Calculated properties

W0.75Mo0.25Te2/PtS2 vdW heterojunction
functional: r²SCAN+rVV10 with HSE06 band edges
remark: this method failed a lab check: barrier for holes
hole barrier from the lower sheet into the upper: -1.954 eV

GeBi2Te4/CdI2 vdW heterojunction
functional: r²SCAN+rVV10 with HSE06 band edges
remark: this method failed a lab check: barrier for holes
hole barrier from the lower sheet into the upper: -1.332 eV